Computed values

We ran RPBE on rescaled rev-vdW-DF2 geometries on an interstitial nitrogen impurity just beneath the (10-11) face of ruthenium (N coverage of 1.5 atoms/nm², most favorable site at most 2.15 Å beneath the surface) (remark: the same calculation in rev-vdW-DF2 missed its lab check on pure metals) and found that its E_abs(N) vs. NH3(g) − 3/2 H2(g) (exothermic if < 0) is 2.19 eV and its energy relative to adsorbed N is 2.07 eV.